{"formula": "InBiSe2", "sg": "R3m", "case": "+0.5% uniaxial strain along [1-100]", "xc": "rVV10", "directionally averaged hole effective mass (harmonic mean) [m_e]": 0.130, "strain-induced change in total energy [meV/atom]": 0.095, "tension-positive uniaxial stress [GPa]": 0.186}
{"formula": "Y4N3", "sg": "R-3m, rhombohedral", "xc": "PET-OMat-S (machine-learned potential)", "volume [Å³/atom]": 17.4}
{"formula": "Ta4CrFe3", "sg": "I4/mmm", "case": "I4/mmm order with 42% unlike pairs", "xc": "PBEsol", "density [g/cm3]": 14.06, "⟨d_NN⟩ [Å]": 2.620, "a-axis length [Å]": 4.282, "lattice parameter c [Å]": 24.30}
{"formula": "TaW3S2Se6", "sg": "P-6m2", "xc": "HSE06+D3(BJ)", "remark": "doubtful: it includes the strain energy of another functional's geometry", "formation energy per atom [eV per atom]": -0.74}
{"formula": "Ta3VCo2", "sg": "Fmm2, orthorhombic", "case": "ε_[001] = +1.5%, uniaxial", "xc": "HSE06", "DOS within ~0.2 eV of E_F [states/eV per atom]": 0.567}
{"formula": "La3NbO7", "sg": "Cmcm, orthorhombic", "case": "ε_[010] = +0.8%, uniaxial", "expt.": "unstrained La3NbO7 (phase not stated): band gap = 3.9 eV (powder)", "xc": "mBEEF", "calculated E_gap [eV]": 3.47}
{"formula": "β-Y2Si2O7", "xc": "MS1", "calculated E_gap [eV]": 5.45}
{"formula": "Gd3S2F4", "sg": "I4/mmm", "case": "+3% uniaxial strain along [001]", "xc": "PET-OMat-S (machine-learned potential)", "volume [Å³/atom]": 17.2}
{"formula": "BaBi2Ga2O7", "sg": "R32", "case": "on the lattice of BaBi2Al2O7", "xc": "PBEsol", "conduction-band effective mass [m_e]": 0.86}
{"formula": "B19 NbPt", "case": "applied [001]–[100] shear of +3%", "xc": "SevenNet-0 (machine-learned potential)", "strain-induced change in total energy [meV/atom]": 1.806, "stress in shear [GPa]": 1.146}
{"formula": "C3H9ISn", "sg": "P2_1/m, monoclinic", "case": "under 4.5 GPa", "xc": "HSE06+D3(BJ)", "remark": "doubtful: the cell isn't fully relaxed", "lowest zone-center optical phonon frequency (negative if imaginary) [cm^-1]": -176.8}
{"formula": "Al2Ga2N3As", "sg": "P3m1", "case": "-1.2% uniaxial strain along [0001]", "xc": "PBEsol", "volume [Å³/atom]": 13.3}
{"formula": "Gd3Pd6Sb5", "sg": "Pmmn, orthorhombic", "xc": "PBE+U", "net magnetization [μ_B/atom]": 0.51}
{"formula": "ordered MoSe0.25Te1.75", "sg": "P3m1, trigonal", "case": "biaxial ε_∥ = -3.6%, (0001) plane", "xc": "r²SCAN+rVV10", "a-axis length [Å]": 3.389, "lattice parameter c [Å]": 28.67, "density [g/cm3]": 7.896, "⟨d_NN⟩ [Å]": 2.672, "shortest Te nearest-neighbour distance [Å]": 2.697, "maximum distance from Te to its first-shell neighbors [Å]": 2.706}
{"formula": "La2Y3LuO9", "sg": "P3m1, trigonal", "xc": "r2SCAN", "calculated lowest direct bandgap [eV]": 4.467}
{"formula": "Ba2PtNi3", "sg": "R-3m, rhombohedral", "case": "ε_[0001] = +2%, uniaxial", "xc": "BEEF-vdW", "DOS within ~0.2 eV of E_F [states/eV per atom]": 0.476}